AcCuMgSe3 (P21/m) was studied in r2SCAN, where its shortest Cu–Se bond length equals 2.48 angstrom, its shortest Mg–Se bond length equals 2.67 angstrom and its shortest Ac–Se bond length equals 3.11 angstrom.
Within r²SCAN+rVV10, BaIrBi2 (Cmcm) is found to have a shortest Ir–Bi bond length of 2.65 angstrom and a shortest Ba–Bi bond length of 3.66 angstrom.
Within r2SCAN, MoRh5Ga4 (P4/mmm) is found to have a shortest Rh–Ga bond length of 2.58 angstrom and a shortest Mo–Rh bond length of 2.75 angstrom.
Within r2SCAN, garnet-type Cd3Sc2Ge3O12 is found to have a shortest Ge–O bond length of 1.76 angstrom, a shortest Sc–O bond length of 2.09 angstrom and a shortest Cd–O bond length of 2.40 angstrom.
Within r²SCAN+U, FeCr2Ti3(PO4)6 (P1) is found to have a shortest P–O bond length of 1.48 angstrom, a shortest Ti–O bond length of 1.86 angstrom, a shortest Fe–O bond length of 2.00 angstrom and a shortest Cr–O bond length of 2.07 angstrom.
Co2In3 (C2/m) was studied in r2SCAN, where its shortest Co–Co distance equals 2.52 angstrom and its shortest Co–In bond length equals 2.60 angstrom.
In2AlF6 (C2/m) was studied in r2SCAN, where its shortest Al–F bond length equals 1.79 angstrom and its shortest In–F bond length equals 2.11 angstrom.
La2CuZn4Al3 (P-4m2) was studied in r2SCAN, where its shortest Zn–Al bond length equals 2.52 angstrom, its shortest Cu–Zn bond length equals 2.53 angstrom and its shortest La–Al bond length equals 3.30 angstrom.
TlSnVI6 (P312) was studied in r²SCAN+U+rVV10, where its shortest V–I bond length equals 2.84 angstrom, its shortest Sn–I bond length equals 3.02 angstrom and its shortest Tl–I bond length equals 3.40 angstrom.
C3H8O6P2Zn (P21/c) was studied in r²SCAN+rVV10, where its shortest H–O bond length equals 0.99 angstrom, its shortest H–C bond length equals 1.09 angstrom, its shortest P–O bond length equals 1.51 angstrom and its shortest Zn–O bond length equals 1.91 angstrom.
MgCo4O8 (C2) was studied in r²SCAN+U, where its shortest Co–O bond length equals 1.83 angstrom and its shortest Mg–O bond length equals 1.93 angstrom.
Within r2SCAN, CaLaPd5As2 (P4/mmm) is found to have a shortest Pd–As bond length of 2.47 angstrom, a shortest Ca–Pd bond length of 2.92 angstrom, a shortest Pd–Pd distance of 2.92 angstrom and a shortest La–Pd bond length of 3.28 angstrom.
MoRhPt2 (Pmm2) was studied in r2SCAN, where its shortest Rh–Pt bond length equals 2.68 angstrom and its shortest Mo–Pt bond length equals 2.69 angstrom.
BaSrAuGa (Amm2) was studied in r2SCAN, where its shortest Au–Ga bond length equals 2.61 angstrom, its shortest Sr–Au bond length equals 3.28 angstrom and its shortest Ba–Ga bond length equals 3.36 angstrom.
Ca2Ir4GeAs3 (P-4m2) was studied in r2SCAN, where its shortest Ir–As bond length equals 2.41 angstrom, its shortest Ir–Ge bond length equals 2.46 angstrom and its shortest Ca–As bond length equals 3.20 angstrom.
Within r²SCAN+rVV10, SrAg2GeS4 (Pmn21) is found to have a shortest Ge–S bond length of 2.20 angstrom, a shortest Ag–S bond length of 2.51 angstrom and a shortest Sr–S bond length of 2.93 angstrom.